- HfNi₇As₂ (I4/mmm), neutral arsenic vacancy (V(As)), 50-atom cell, from the pure elements: r2SCAN meta-GGA formation energy E_f 2.59 eV